Computed values

crystal	space group	method	result
CoVO3	P-1	r2SCAN+U, for its lowest face	surface formation energy per unit area 0.92 J/m2; surface IP 5.55 eV
TaVB2	Cmcm	r2SCAN, for its lowest face	surface formation energy per unit area 3.55 J/m2; Φ 4.68 eV
CsMg6Ti11Cd3ZnB30	P31m	PBEsol, for its lowest face	surface formation energy per unit area 0.23 J/m2; Φ 1.34 eV
NaTa12Nb4W5Se2	P4/mmm	r2SCAN, for its lowest face	surface formation energy per unit area 0.33 J/m2; Φ 2.34 eV